Simulation summary

Within r2SCAN, tetragonal LaPt₂Si₂ (lanthanum platinum silicide) (P4/nmm) is found to have a mass per unit volume of 10.62 g/cm3, an energy relative to the most stable decomposition products of -83 meV per atom, an atomization energy per atom of 6.11 eV per atom and a Fermi-level density of states of 0.49 per eV per atom. niobium tin carbide MAX phase (P6₃/mmc) was studied in r2SCAN, where its mass per unit volume equals 8.26 g/cm3, its energy relative to the most stable decomposition products equals -32 meV per atom, its atomization energy per atom equals 6.42 eV per atom and its Fermi-level density of states equals 0.41 per eV per atom. As measured, Nb2SnC (P63/mmc) has a density of 8.4 g/cm³. orthorhombic Si₂BP (I2₁2₁2₁) was studied in r2SCAN, where its mass per unit volume equals 2.64 g/cm3, its energy relative to the most stable decomposition products equals 137 meV per atom and its atomization energy per atom equals 4.83 eV per atom. Within r2SCAN, orthorhombic Hf₂AlSi₂ (hafnium aluminum silicide) (Pbam) is found to have a mass per unit volume of 8.76 g/cm3, an atomization energy per atom of 5.73 eV per atom and a Fermi-level density of states of 0.529 per eV per atom. Within r2SCAN, rhombohedral Gd-Th-Bi compound GdThBi₂ (R3̄m) is found to have a mass per unit volume of 10.06 g/cm3, an energy relative to the most stable decomposition products of 0 meV per atom, an atomization energy per atom of 4.56 eV per atom and a Fermi-level density of states of 0.51 per eV per atom. Within r2SCAN+rVV10, monoclinic Bi₃O₅ (bismuth oxide) (C2/m) is found to have a mass per unit volume of 9.25 g/cm3, an energy relative to the most stable decomposition products of 71 meV per atom, an atomization energy per atom of 3.92 eV per atom and a Fermi-level density of states of 0.09 per eV per atom. orthorhombic Mn₂CuB₂ (manganese copper boride) (Cmmm) was studied in r2SCAN, where its mass per unit volume equals 6.77 g/cm3, its atomization energy per atom equals 4.81 eV per atom and its Fermi-level density of states equals 0.238 per eV per atom. orthorhombic vanadium(III) phosphate (Cmcm) was studied in r2SCAN, where its mass per unit volume equals 3.77 g/cm3, its energy relative to the most stable decomposition products equals -38 meV per atom and its atomization energy per atom equals 5.79 eV per atom.